Calculated properties

Within r2SCAN meta-GGA, the (001) surface of TiSiS (P4/nmm) is found to have a work function of 5.2 eV.

Sr12Ta7ReO32 (P1) was studied in HSE06 hybrid DFT, where its calculated SOC-corrected band gap equals 2.56 eV, its mass per unit volume equals 6.30 g/cm³ and its decomposition energy ΔEd (compound minus competing phases) equals 57 meV per atom.

Within r²SCAN+rVV10, KIrTe2 (R-3m) is found to have a mean atomic volume of 28 A^3/atom.

Within HSE06 hybrid DFT, Na2Ga(SO4)F3 (Pbcn) is found to have a calculated smallest direct gap of 6.97 eV.

Within r2SCAN meta-GGA, Ni3CuSi8 (Pm-3m) is found to have a magnetic moment per atom of 0.0 μB per atom.

LiCuCdGeSe2S2 (Pmn21) was studied in r²SCAN+rVV10, where its formation energy per atom equals -0.7 eV/atom.

Gd2Si2O7 (C2/m) was studied in r²SCANh, where its calculated bandgap equals 6.1 eV.

A neutral C monovacancy in Nb5C2 (C2/c) was studied in r2SCAN meta-GGA, where its total magnetic moment change ΔM upon vacancy formation equals 0.00 μ_B.